First-principles data

formula & space group & case & method & remark & result \\
\hline
hcp Al & - & dilute Mo solute & r2SCAN meta-GGA & it replaces Al & solution energy relative to the elemental solute -0.74 eV; relaxation volume ΔV$_{rel}$ -5.5 Å³ per solute atom; maximum binding energy between the solute and a neighbouring vacancy -0.17 eV \\
TiSi2-type TiGe$_2$ & - & dilute S solute & r2SCAN meta-GGA & it replaces Ge; with a chemical potential of 0.0 eV for the replaced atom & solution energy relative to the elemental solute -0.38 eV \\
W7Mo & Im-3m & dilute Zn solute & r2SCAN meta-GGA & it replaces W; with a chemical potential of 0.0 eV for the replaced atom & solution energy relative to the elemental solute 0.98 eV \\
Ta2Si & I4/mcm & dilute Ga solute & r2SCAN meta-GGA & it replaces Si; with a chemical potential of -1.64 eV for the replaced atom & solution energy relative to the elemental solute -0.71 eV \\
TiAl$_3$ & #139 & dilute Te solute & r2SCAN meta-GGA & it replaces Al; with a chemical potential of -0.34 eV for the replaced atom & solution energy relative to the elemental solute 0.54 eV \\
TaNiB$_2$ & #62 & dilute Au solute & r2SCAN meta-GGA & it replaces Ni; with a chemical potential of -0.46 eV for the replaced atom & solution energy relative to the elemental solute 2.56 eV \\
V$_5$Se$_4$ & #12 & dilute Rh solute & r2SCAN meta-GGA & it replaces Se; with a chemical potential of -2.12 eV for the replaced atom & solution energy relative to the elemental solute 0.97 eV \\
L12 ScAl$_3$ & - & dilute Ru solute & r2SCAN meta-GGA & it replaces Al; with a chemical potential of -0.33 eV for the replaced atom & solution energy relative to the elemental solute -0.86 eV \\
CaPdSi & #14 & dilute Ga solute & r2SCAN meta-GGA & it replaces Si; with a chemical potential of -0.62 eV for the replaced atom & solution energy relative to the elemental solute -0.56 eV \\
TiPt$_8$ & #139 & dilute Mn solute & r2SCAN meta-GGA & it replaces Ti; with a chemical potential of -4.39 eV for the replaced atom & solution energy relative to the elemental solute -2.19 eV \\
L10 NiPt & #123 & dilute La solute & r2SCAN meta-GGA & it replaces Ni; with a chemical potential of -0.16 eV for the replaced atom & solution energy relative to the elemental solute -0.05 eV \\
La3HfBi5 & P63/mcm & dilute Al solute & r²SCAN+rVV10 & it replaces Hf; with a chemical potential of -0.98 eV for the replaced atom & solution energy relative to the elemental solute 0.74 eV \\
Zr$_2$TaRu$_5$Si$_2$ & #127 & dilute Ba solute & r2SCAN meta-GGA & it replaces Zr; with a chemical potential of -1.6 eV for the replaced atom & solution energy relative to the elemental solute 2.51 eV \\
MnCu$_3$ & #221 & dilute Se solute & r2SCAN meta-GGA & it replaces Cu; with a chemical potential of 0.0 eV for the replaced atom & solution energy relative to the elemental solute 0.02 eV \\
V$_3$B$_2$ & #127 & dilute $\mathrm{Y_{V}}$ & r2SCAN meta-GGA & with a chemical potential of -0.31 eV for the replaced atom & solution energy relative to the elemental solute 4.58 eV \\
Co$_2$B & #140 & dilute Pd solute & r2SCAN meta-GGA & it replaces Co; with a chemical potential of 0.0 eV for the replaced atom & solution energy relative to the elemental solute 0.99 eV \\